{"compound": "orthorhombic InZnAsTe", "space_group": "Pmn2_1, no. 31", "method": "evGW0 from r2SCAN", "Eg^dir (evGW₀) [eV]": 1.40}
{"compound": "triclinic MoDyO4Br", "space_group": "P-1, no. 2", "method": "HSE06", "remark": "4f levels left out", "calculated direct gap Eg^dir [eV]": 3.23}
{"compound": "Ga2SiTe", "space_group": "I-42d", "system": "(101) surface", "method": "r2SCAN+rVV10", "E_surf [J/m²]": 0.84}
{"compound": "MgAl2GeN4", "space_group": "I-42m", "method": "HSE06", "calculated direct gap Eg^dir [eV]": 4.73, "calculated Eg^SOC [eV]": 4.73}
{"compound": "orthorhombic InMnLaO5", "space_group": "Pbam, no. 55", "method": "r2SCAN+U", "phonon mean free path at 50% cumulative lattice thermal conductivity at 300 K (BTE, r2SCAN+U) [nm]": 87.8, "4-phonon to total scattering rate ratio τ_4ph⁻¹/τ_tot⁻¹ for heat-carrying modes (phonon BTE, r2SCAN+U, 300 K) [%]": 2.9}
{"compound": "tetragonal InRbTe2", "space_group": "I4/mcm, no. 140", "system": "temperature: 900, carriers: electrons, doping: 19", "method": "phonons at Γ and the response to a field (r2SCAN+rVV10)", "εs (AMSET input)": 9.4, "effective polar optical phonon energy [meV]": 18}
{"compound": "Y3Sc2Ga3O12 garnet", "method": "r2SCAN", "ε∞ (r2SCAN)": 3.90}
{"compound": "tetragonal ordered AgIn0.5Ga0.5Se2", "space_group": "I-4, no. 82", "system": "temperature: 300", "method": "Boltzmann equation in PET-OMAD, on a structure that the potential relaxed and DFT didn't", "directionally averaged lattice contribution to the thermal conductivity at 300 K (MLFF + BTE) [W/mK]": 0.94, "lattice thermal conductivity along the most conductive direction at 300 K from the Boltzmann transport equation with a machine-learned potential [W/mK]": 0.98, "lowest principal lattice thermal conductivity (LTC) at 300 K from a phonon BTE calculation with a machine learning potential (MLP) [W/mK]": 0.87, "κph anisotropy ratio (max/min, 300 K, MLFF + BTE)": 1.12, "κL,avg (300 K, isotopically pure, BTE, MLIP) [W/mK]": 0.95, "avg. phonon linewidth/frequency (300 K, BTE, ML potential) [%]": 5.79}
{"compound": "tetragonal AZTS (Ag2ZnSnS4)", "space_group": "I-42m, no. 121", "method": "r2SCAN+rVV10", "calculated electronic band gap [eV]": 0.65}
{"compound": "BaIn2Sb4", "space_group": "Pnma", "method": "r2SCAN+rVV10", "net spin moment [μ_B/atom]": 0.00}
{"compound": "orthorhombic HfIn2O5", "space_group": "Pnma, no. 62", "method": "r2SCAN", "largest eigenvalue of κ_lat (r2SCAN, phonon BTE, T = 300 K) [W/mK]": 2.80}
{"compound": "trigonal Bi4AsSe7", "space_group": "P-3m1, no. 164", "method": "r2SCAN, for the best-conducting or the mean polarisation", "remark": "above a zero of ε1 at 0.30 eV that is too damped to count", "ħω_p of the lowest plasmon (most conductive polarisation or polarisation average) [eV]": 16.80}